| Crystal | Case | Functional | Remark | Energy (enthalpy) relative to AcBbA BcCaB stacking [meV per unit cell] | d_int (distance between the layers' facing atomic planes) [angstrom] |
|---|---|---|---|---|---|
| a bilayer of α-In2Se3 (fourfold side down) on α-In2Se3 (fourfold side up) midway between AcBbA BcCaB and AcBbA CaAbC stacking | under a vertical pressure of 2 GPa, sites lettered from the bottom, anions in capitals | optB86b-vdW | not checked against measurements; a layer's own planes slip at some shifts, so it may keep its form only by symmetry; sensitive to the choice of valence shells | 44.46 | 2.861 |